Computed values

Task: estimate the r²SCAN result for an interstitial Sr in PSG, P/Si = 0.125 (charge q = +2, average of all cells) (remark: the glass is a bond-switching model).
Answer: Bader charge of Sr at the migration saddle point 1.75 e, total spin moment at the transition state (TS) of the hop 0.0 μ_B, distance from Sr to its nearest atom at the transition state of migration 2.47 Å and strain energy of the glass at the transition state of migration 1.50 eV

Q: What does r²SCAN+rVV10 give for single Sr atom on freestanding 1H-WS$_{2}$ monolayer with two adjacent S vacancies in the top S layer (landing site when arriving from above)?
A: The atoms-in-molecules (AIM) charge on Sr is 1.50 e, the Hirshfeld spin population of Sr, N↑ − N↓ is 0.00 μ_B, the M$_{tot}$ is 0.0 μ_B, the nearest-neighbor Sr–S distance is 3.03 Å and the nearest-neighbor Sr–W distance is 3.25 Å.